compound; system; theory; remark; result
Al substituting for Ru at the Σ5 (210)[001] symmetric tilt grain boundary in CsCl-type RuAl; one antisite atom per 1.19 nm²; r²SCAN; "not checked against measurements; the host has moments that may be an artifact"; "ΔW_sep per antisite atom (Rice-Wang, negative for embrittlement), antisite atom in its lowest-energy site on either fracture surface -0.65 eV; change in work of separation normalized by interface area, antisite atom at its most stable site on either fracture surface -0.09 J m-2; surface segregation energy E_seg^surf relative to the antisite in bulk RuAl, antisite at its most stable site on either fracture surface (negative if bound) -2.25 eV"
Si substituting for Co at the coincidence interface of Si-terminated CoSi2(111) with N-terminated wurtzite AlN(000-1); 9:13 surface-cell coincidence at 13.9° rotation, AlN strained by 0.7% and 0.7%, one antisite atom per 1.10 nm²; GGA-PBEsol; "the same calculation in r2SCAN missed its lab check; an idealized interface, with no sites tried inside the AlN; the conductor would break within itself first"; Rice–Wang cohesion change ΔW_sep per antisite atom on the CoSi2 fracture surface (negative means embrittling, positive means strengthening) -0.78 eV
Al substituting for Cu at the coincidence interface of Al-terminated θ-CuAl2(001) with TiN(001); 1:4 surface-cell coincidence at 0° rotation, TiN strained by 0.3% and 0.3%, one antisite atom per 0.72 nm²; GGA-PBEsol; "the same calculation in r2SCAN missed its lab check; an idealized interface, with no sites tried inside the TiN"; Rice–Wang cohesion change ΔW_sep per antisite atom on the CuAl2 fracture surface (negative means embrittling, positive means strengthening) -0.25 eV
Mo substituting for Si at the coincidence interface of tetragonal MoSi2(110) with Ru(0001); 1 antisite per 1.24 nm², 7:19 surface-cell coincidence, twist 4.2°, Ru strain 1.6% and 1.3%; RPBE; "the same calculation in r2SCAN missed its lab check; an idealized interface, with no sites tried inside the Ru; the conductor would break within itself first"; Rice–Wang cohesion change ΔW_sep per antisite atom on the MoSi2 fracture surface (negative means embrittling, positive means strengthening) -0.24 eV
tungsten on Si sites in the tetragonal WSi2(110) / N-terminated TiN(111) coincidence interface; 4:9 surface-cell coincidence at 0.2° rotation, TiN strained by 1.2% and 0.4%, one antisite atom per 0.71 nm²; GGA-PBEsol; "the same calculation in r2SCAN missed its lab check; an idealized interface, with no sites tried inside the TiN"; Rice–Wang cohesion change ΔW_sep per antisite atom on the WSi2 fracture surface (negative means embrittling, positive means strengthening) -0.88 eV
Co substituting for Al at the coincidence interface of CoAl(110) with Si-terminated 3C-SiC(111); one antisite atom per 0.90 nm², matched at 8:11 surface cells, rotated by 12.4°, SiC strained by 3.1% and -3.3%; GGA-PBEsol; "the same calculation in r2SCAN missed its lab check; an idealized interface, with no sites tried inside the SiC; the host has moments that may be an artifact; the interface was relaxed in a higher electronic state; includes a transfer of charge that parted faces wouldn't have"; Rice–Wang cohesion change ΔW_sep per antisite atom on the SiC fracture surface (negative means embrittling, positive means strengthening) 2.56 eV
Ti substituting for Si at the coincidence interface of C54 TiSi2(001) with two sheets of graphene; one antisite atom per 0.59 nm², matched at 1:4 surface cells, rotated by 0.1°, graphene strained by -2.8% and -3.4%, with a the shortest axis and c the longest; rev-vdW-DF2; "the same calculation in r2SCAN missed its lab check; an idealized interface, with no sites tried inside the graphene"; Rice–Wang cohesion change ΔW_sep per antisite atom on the TiSi2 fracture surface (negative means embrittling, positive means strengthening) 0.00 eV
Sc in place of Al at the Σ11 (113)[1-10] symmetric tilt boundary of an L1_2 Al3Sc bicrystal; antisite atoms at a planar density of 1 per 1.11 nm²; r²SCAN; not checked against measurements; "ΔW_sep per antisite atom (Rice-Wang, negative for embrittlement), antisite atom in its lowest-energy site on either fracture surface -0.44 eV; change in work of separation normalized by interface area, antisite atom at its most stable site on either fracture surface -0.06 J m-2; surface segregation energy E_seg^surf relative to the antisite in bulk Al3Sc, antisite at its most stable site on either fracture surface (negative if bound) -1.04 eV"